Simulation summary

r²SCAN molecular dynamics gives the recoil ejection of W from the surface of initially clean W(110) with 10.6 H atoms added per nm² (W given 11.64 eV along the outward surface normal, 10 W-W and 3 W-H bonds to the rest of the surface, Δz = 1.06 Å below the highest atom, 0.85 nm² cell, 0 K, single run) a maximum attractive force on the departing W atom of 3.99 eV/Å, an outward z-displacement of W at max. force of 1.84 Å, an outgoing angle θ_out measured from the normal as the W gets clear of the surface of 30 degrees, an in-plane Ek of the W recoil as it escapes the surface of 0.24 eV, a slab kinetic energy as the W atom clears the surface of 0.68 eV and a largest slab-atom displacement at the moment the ejected W comes clear of 0.36 Å.